Computed values

compound	method	remark	result
Fe/1T-SnS2 monolayer (single adatom)	r2SCAN+rVV10	may depend on the cell and k-mesh	nearest-neighbour distance to S at the saddle point for the most facile hop 2.18 angstrom; h_TS of the easiest hop (zero at the clean surface's outermost atom) 0.52 angstrom; net atomic charge from Bader analysis at the saddle of the easiest hop 0.80 e; abs(m_s) of the adatom from Hirshfeld partitioning, saddle point of the lowest-barrier hop 2.97 μ_B
a single Ge adatom on monolayer WS2	r2SCAN+rVV10	-	nearest-neighbour distance to S at the saddle point for the most facile hop 2.54 angstrom; h_TS of the easiest hop (zero at the clean surface's outermost atom) 2.05 angstrom; net atomic charge from Bader analysis at the saddle of the easiest hop 0.40 e; abs(m_s) of the adatom from Hirshfeld partitioning, saddle point of the lowest-barrier hop 1.06 μ_B
a single Ga adatom on monolayer 1T-ZrS2	r2SCAN+rVV10	may depend on the cell and k-mesh	shortest distance to an S atom at the most stable adsorption site 2.68 angstrom; h_ad at the global-minimum site (zero at the clean surface's outermost atom) 1.68 angstrom; atoms-in-molecules (AIM) charge at the lowest-energy site 0.70 e; abs(μ_spin) on the adatom (Hirshfeld, lowest site) 0.00 μ_B
a single W adatom on monolayer 1T-PtS2	r2SCAN+rVV10	-	nearest-neighbour distance to S at the saddle point for the most facile hop 2.24 angstrom; h_TS of the easiest hop (zero at the clean surface's outermost atom) 1.02 angstrom; net atomic charge from Bader analysis at the saddle of the easiest hop 1.03 e; abs(m_s) of the adatom from Hirshfeld partitioning, saddle point of the lowest-barrier hop 2.97 μ_B